Calculations on a magnesium-on-aluminum substitution (MgAl) in zinc-blende aluminum phosphide with HSE yield a nearest-neighbour distance dNN of Mg (neighbour: P), charge 0 of 2.45 angstrom and an off-center displacement of Mg (charge state 0) of 0.00 angstrom.